Crystal	System	Theory	Remark	NQCC C_Q for ¹⁷O [MHz]
low-density amorphous InGaZnO₄ (5.53 g/cm³)	O atom (bonded to 1 In and 3 Zn; to 2 In and 2 Zn without the defect; 2.81 Å from the defect) at an O vacancy (charge 0; the missing O was bonded to 3 In and 1 Ga; nearest metals In at 2.2 Å, Ga at 2.2 Å, In at 2.4 Å, In at 2.8 Å and In at 3.0 Å)	LAK on r2SCAN geometries	such values missed their lab check; a learned potential made the glass	3.15